According to r²SCAN, a neutral Cs-on-K antisite defect in RhKCs₂Cl₆ (Fm3̄m) (40-atom cell, chemical potentials of the pure elements) has a formation energy E_f of 0.62 eV. According to HSE, a neutral W interstitial in ZrWN2 (P-6m2) (32-atom cell, from the pure elements) (remark: doubtful: it includes the strain energy of another functional's geometry) has a formation energy E_f of 3.68 eV. At the MACE-MPA-0 (machine-learned potential) level, the neutral O vacancy (site 2 of 3) in SnHfSr₂O₆ (P2₁/c) (40-atom cell, chemical potentials of the pure elements) shows a formation energy E_f of 5.07 eV. According to r2SCAN+rVV10, a neutral Ni-on-Pt antisite defect in NiPtCo₂ (I4/mmm) (36-atom cell, chemical potentials of the pure elements) (remark: doubtful: it includes the strain energy of another functional's geometry) has a formation energy E_f of 0.57 eV. According to PET-OMat-S (machine-learned potential), a neutral Nb-on-Ti antisite defect (site 2 of 4) in NbTi₃C₂N₂ (Pm) (32-atom cell, chemical potentials of the pure elements) has a formation energy E_f of 1.37 eV. At the GGA-PBEsol level, a neutral Hf vacancy in Hf6O (R-3) (28-atom cell, O-rich) shows a formation energy E_f of 2.03 eV. According to HSE, a neutral In-on-Ca antisite defect in InCa₆O₈ (Fm3̄m) (30-atom cell, chemical potentials of the pure elements) (remark: doubtful: it includes the strain energy of another functional's geometry) has a formation energy E_f of 0.66 eV. According to SevenNet-0 (machine-learned potential), the neutral Co vacancy in Zn₆PdCo (P4/mmm) (32-atom cell, chemical potentials of the pure elements) has a formation energy E_f of 0.24 eV. According to HSE, a neutral Ti-on-W antisite in Ti3WAl2 (P4/mmm) (24-atom cell, from the pure elements) (remark: doubtful: it includes the strain energy of another functional's geometry) has a formation energy E_f of 0.41 eV. According to SevenNet-0 (machine-learned potential), a neutral Pd-on-Yb antisite in YbPd (Pm-3m) (32-atom cell, Pd-rich) has a formation energy E_f of -0.95 eV. According to r2SCAN+D4, a neutral H interstitial in Sr4BiBr5 (C2/m) (30-atom cell, from the pure elements) (remark: doubtful: it includes the strain energy of another functional's geometry) has a formation energy E_f of 0.93 eV. According to GGA-PBEsol, a neutral Cu-on-Pd antisite defect (site 1 of 5) in CuPd₁₄Mn (P4/mmm) (32-atom cell, chemical potentials of the pure elements) has a formation energy E_f of -0.16 eV.